Computed values

With r2SCAN+rVV10, we obtain for LaHfNbO5 (Pca21) a formation energy of -3.49 eV/atom. With r²SCAN, we obtain for Cr3 S6 Ti2 (R-3, #148) a bulk modulus of 88 GPa. Calculations on Fe2 Ge1 N4 Zn1 (P2221, #17) with r²SCAN yield a density of 5.69 g/cm³, an energy above competing phases of 11 meV/atom and a cohesive energy of 4.46 eV/atom. Calculations on Ge2 In1 (P-3, #147) with r²SCAN yield a density of 5.68 g/cm³, a cohesive energy of 3.36 eV/atom and a states at Fermi level of 0.23 per eV per atom. In experiments on Li2HfO3 (C2/c), the formation enthalpy is -1774 kJ/mol, or -3.0644 eV/atom (monoclinic, 298 K). Calculations on Li2HfO3 (C2/c) with the RPA on formation and cohesion (on r2SCAN's orbitals) yield a formation energy by the RPA of -3.02 eV per atom and a cohesive energy by the RPA of 5.79 eV per atom. With r²SCAN, we obtain for Co3Pt2O7 (P3) a shear modulus of 107 GPa and a Young's modulus of 278 GPa. Calculations on Co1 Ga1 Mn2 (P42/mnm, #136) with r²SCAN yield a bulk modulus of 114 GPa. With r2SCAN+U, we obtain for a (111) slab of Cr1 Fe3 O6 (Ia-3, #206) a surface energy of 1.13 J/m2.